We ran RPBE//rev-vdW-DF2 on the reaction chd* → cyclo[CH2CHCHCHCHCH]* + H* on Ir(111) precovered with 1.9 (MeCp) per nm² (1.61 nm² cell, chd: 1,3-cyclohexadiene) (remark: any barrier to entering the layer is left out) and found that its energy of the transition state relative to the gas-phase reactant is 0.71 eV. When a regular Hf-O bond near the interface of HfO$_2$ on Si(001) (1.7 Å into the amorphous HfO2 from interface 1, the upper (001) face of Si against HfO2, total charge 0, reaction: among the atoms of Hf-O + H2O, a step that breaks Si-O, Hf-O and O-H and forms Si-O, Si-O and O-H) is calculated with r²SCAN+rVV10 (remark: one path at one site in one model; a more direct path may be much lower; more than one step, with one saddle converged; not checked against measurements), the energy of the transition state relative to the neutral site alone and H2O in the gas is 1.47 eV. When the iodine interstitial (I$_\text{i}$) in molybdenum (Im-3m) (under 1 bar of I2, if no compound forms) is calculated with r2SCAN meta-GGA (remark: not checked against measurements; the small cell strains the interstitial, raising its energy), the log10 of the solubility in I atoms per host atom (100 °C) is -153.4, the log10 of the solubility in I atoms per host atom (400 °C) is -87.0 and the log10 of the solubility in I atoms per host atom (800 °C) is -56.1. We ran r²SCAN ΔSCF on r²SCAN+rVV10 geometries on a surface Hf atom (bonded to 6 O, and to F of the adsorbate; 1.0 Å below the adsorbate-free surface's top heavy atom) beside reacted ClF3 (split into ClF2 (on Hf and O) and F (on Hf)) on hydroxylated monoclinic HfO$_2$(001) surface (7.6 bridging OH/nm²) (coverage 0.95 per nm²) (remark: its lab check passed, but had no case like this; other products may be lower; less sure for a transition metal in a compound) and found that its core-level Hf 4f7/2 binding-energy shift (relative to the substrate's own line) is -0.15 eV, its initial-state part of the Hf 4f7/2 shift (relative to the substrate's own line) is -0.48 eV and its final-state (screening) part of the Hf 4f7/2 shift (relative to the substrate's own line) is 0.33 eV.